formula	case	method	remark	TS energy shift, covered minus clean surface, gas-referenced [eV]
elementary step CH3OH* → CH3O* + H* on EtCp-covered Ir(111) (1.9 EtCp nm⁻²)	1.61 nm² cell	rev-vdW-DF2	this method missed its lab check on clean surfaces' barriers; it binds differently on the clean surface; the clean surface's cell may differ in width	0.06
MoO2Br2* → MoO2Br* + Br* on Mo(321) precovered with 6.3 Br/nm²	1.11 nm² cell	rev-vdW-DF2	this method missed its lab check on clean surfaces' barriers; the saddle has no imaginary mode on a rigid slab; the layer rearranges into a higher form than its reference, and a lower one may exist; the clean surface's value is doubtful	3.15
reaction Rh(EtCp)(chd)* → Rh(cyclo[C(CHCH3)CHCHCHCH])(chd)* + H* on Rh(111) precovered with 5.7 NH per nm²	1.57 nm² cell, chd: 1,3-cyclohexadiene	rev-vdW-DF2	this method missed its lab check on clean surfaces' barriers; the barrier may be too high, as the path starts above the reactants' lowest state; it binds differently on the clean surface	1.38
the reaction H2O* → OH* + H* on Ru(10-15) precovered with 1.2 dmpd per nm²	1.69 nm² cell, dmpd: 2,4-dimethylpentadienyl	rev-vdW-DF2	this method missed its lab check on clean surfaces' barriers; the clean surface's cell may differ in width	0.11